Calculated properties

[r2SCAN+rVV10] bilayer of WSSe (S-W-Se from the bottom) on MoSSe (S-Mo-Se from the bottom) with its upper layer shifted 5/6 of the cell's long diagonal from AbA AcA stacking, sites lettered from the bottom, anions in capitals, strained to a common lattice, AbA BaB is at 1/3 (remark: not checked against measurements): energy relative to AbA BaB stacking = 47.67 meV per unit cell, interlayer spacing between the facing atomic planes = 3.549 Å, electrostatic potential step (vacuum above minus below) = 1417.0 mV
[HSE06-D3(BJ) on r2SCAN+rVV10 geometries] MoSSe/WSe2 van der Waals bilayer (AbA CbC, upper layer ordered S-Mo-Se from the interface), stacking order: bottom → top, anions: uppercase, in-plane lattices: strained to match (remark: not checked against measurements; sensitive to the layer spacing, which this method didn't relax): energy relative to AbA BaB stacking = 20.50 meV per unit cell
[RPA@PBEsol on r2SCAN+rVV10 geometries] bilayer of MoSSe (Se-Mo-S from the bottom) on MoSe2 midway between AbA BaB and AbA CbC stacking, stacking order: bottom → top, anions: uppercase, in-plane lattices: strained to match (remark: not checked against measurements; sensitive to the layer spacing, which this method didn't relax): energy relative to AbA BaB stacking = 24.71 meV per unit cell
[optB86b-vdW] bilayer of H-MoSTe (S-Mo-Te from the bottom) on WSe2 midway between AbA BaB and AbA CbC stacking, stacking order: bottom → top, anions: uppercase, in-plane lattices: strained to match (remark: not checked against measurements; sensitive to the choice of valence shells): energy relative to AbA BaB stacking = 19.20 meV per unit cell, interlayer spacing between the facing atomic planes = 3.191 Å
[r2SCAN+rVV10] antiparallel bilayer of WSe2 with its upper layer shifted 5/12 of the cell's long diagonal from AbA AcA stacking, sites lettered from the bottom, anions in capitals, AbA BaB is at 1/3 (remark: not checked against measurements): energy relative to AbA BaB stacking = 10.74 meV per unit cell, interlayer spacing between the facing atomic planes = 3.335 Å
[r2SCAN+rVV10] an antiparallel bilayer of MoS2 midway between AbA BaB and AbA CbC stacking, sites lettered from the bottom, anions in capitals (remark: not checked against measurements): energy relative to AbA BaB stacking = 19.59 meV per unit cell, interlayer spacing between the facing atomic planes = 3.242 Å
[r2SCAN+rVV10] a bilayer of WSSe (Se-W-S from the bottom) on WSSe (S-W-Se from the bottom) with its upper layer shifted 1/6 of the cell's long diagonal from AbA AcA stacking, sites lettered from the bottom, anions in capitals, AbA BaB is at 1/3 (remark: not checked against measurements): energy relative to AbA BaB stacking = 43.78 meV per unit cell, interlayer spacing between the facing atomic planes = 3.623 Å
[HSE06-D3(BJ) on r2SCAN+rVV10 geometries] AbA CbC-stacked heterobilayer of Janus H-WSTe (S-W-Te from bottom to top) on WSe2, stacking order: bottom → top, anions: uppercase, in-plane lattices: strained to match (remark: not checked against measurements; sensitive to the layer spacing, which this method didn't relax): energy relative to AbA BaB stacking = 13.17 meV per unit cell
[rev-vdW-DF2] AbA CbC-stacked heterobilayer of Janus H-MoSTe (S-Mo-Te from bottom to top) on MoSe2, stacking order: bottom → top, anions: uppercase, in-plane lattices: strained to match (remark: not checked against measurements; sensitive to the choice of valence shells): energy relative to AbA BaB stacking = 7.54 meV per unit cell, interlayer spacing between the facing atomic planes = 3.045 Å
[r2SCAN+rVV10] an antiparallel bilayer of H-WTe2 on H-MoTe2 in AbA CbC stacking, sites lettered from the bottom, anions in capitals, strained to a common lattice (remark: not checked against measurements): energy relative to AbA BaB stacking = 38.42 meV per unit cell, interlayer spacing between the facing atomic planes = 3.733 Å, electrostatic potential step (vacuum above minus below) = 34.4 mV, interlayer shear mode of rigid layers = 8.3 cm-1, interlayer breathing mode of rigid layers = 20.2 cm-1, electron transfer from the lower layer to the upper = -0.97 ×10¹² cm⁻²
[HSE06-D3(BJ) on r2SCAN+rVV10 geometries] bilayer of MoSSe (S-Mo-Se from the bottom) on MoSSe (Se-Mo-S from the bottom) midway between AbA BaB and AbA CbC stacking, stacking written from the bottom layer up, anion sites capitalized (remark: not checked against measurements; sensitive to the layer spacing, which this method didn't relax): energy relative to AbA BaB stacking = 24.14 meV per unit cell
[rev-vdW-DF2] antiparallel bilayer of WS2 on MoS2 midway between AbA BaB and AbA CbC stacking, stacking order: bottom → top, anions: uppercase, in-plane lattices: strained to match (remark: not checked against measurements; sensitive to the choice of valence shells): energy relative to AbA BaB stacking = 21.58 meV per unit cell, interlayer spacing between the facing atomic planes = 3.181 Å
[RPA@PBEsol on r2SCAN+rVV10 geometries] WSSe/WSe2 van der Waals bilayer (AbA CbC, upper layer ordered Se-W-S from the interface), stacking order: bottom → top, anions: uppercase, in-plane lattices: strained to match (remark: not checked against measurements; sensitive to the layer spacing, which this method didn't relax): energy relative to AbA BaB stacking = 25.38 meV per unit cell
[HSE06-D3(BJ) on r2SCAN+rVV10 geometries] antiparallel bilayer of WS2 in AbA CbC stacking, stacking written from the bottom layer up, anion sites capitalized (remark: not checked against measurements; sensitive to the layer spacing, which this method didn't relax): energy relative to AbA BaB stacking = 23.94 meV per unit cell